Compound & Space group & Case & Functional & Formation energy from the elements [eV/atom] \\
\hline
ZrTaN & P4/nmm & no spin & r2SCAN & -1.28 \\
Li4CaMo3O12 & I-42d & - & r2SCAN & -2.38 \\
Y5Pd2Cu2 & I4/mmm & - & r2SCAN & -0.48 \\
NaNbSiSb & P4/nmm & - & r²SCAN+rVV10 & -0.38 \\
TiNi2Pt & Cmcm & - & r2SCAN & -0.67 \\
ScHf5N8 & C2/m & - & r2SCAN & -1.75 \\
Li4Zn2GaVS8 & C2 & - & r²SCAN+rVV10 & -1.13 \\
Ti6TaPd9 & P4mm & - & r2SCAN & -0.56 \\